Computed values

We ran DFT (PBEsol) on V2Al2O7 in C2/c, No. 15 and found that its reciprocal of the direction-averaged inverse hole effective mass is 1.961 m_e, its Hill shear modulus is 54.14 GPa, its Hill-averaged Young's modulus is 142.6 GPa, its largest single-site spin moment (m_max) is 0.775 μB, its polycrystalline Poisson's ratio ν (Hill average) is 0.317 and its longitudinal sound velocity v_l (polycrystalline) is 7.505 km/s. When a SnAu2Mg(110) slab in Fm-3m, No. 225 (9.5-Å-thick slab) is calculated with optB86b-vdW, the vacuum work function is 4.4 eV.